1. Bi$_2$Te$_3$ in R3m, No. 160, ultrathin sheet, 1 ML: HISS (remark: doubtful) hole conductivity effective mass (directional harmonic mean) 0.450 m_e